Simulation summary

optB88-vdW predicts that Ba2SrNa in P4mm has a formation enthalpy of 0.03 eV per atom. r²SCAN gives CoPd5 in P-62m (remark: doubtful: the run may have ended in a false, metastable or unconverged electronic or spin state) a minimum optical phonon frequency ω_min at the Γ point (imaginary modes negative) of -185.7 cm-1. r²SCAN predicts that Au3LiZn2 in P4/mmm has a mean density of states in a window of roughly ±0.4 eV centred on EF of 0.246 states/eV per atom. r2SCAN+SOC gives Y5LiS8 in I-4 a reciprocal of the direction-averaged inverse hole effective mass of 0.676 m₀.